DFT results

## BaInAlF6 [P312]
PBEsol results
remark: doubtful: the cell is unstable against strain in DFT
C<sub>11</sub>: 48.00 GPa
C<sub>12</sub>: 70.00 GPa
C<sub>13</sub>: 15.01 GPa
C<sub>33</sub>: 19.29 GPa
C<sub>44</sub>: 3.89 GPa

## Ca2SiO4 [P21/m]
MACE-MPA-0+D3(BJ) (machine-learned potential) results
remark: without LO-TO splitting
highest-frequency Γ mode without LO–TO splitting: 913 1/cm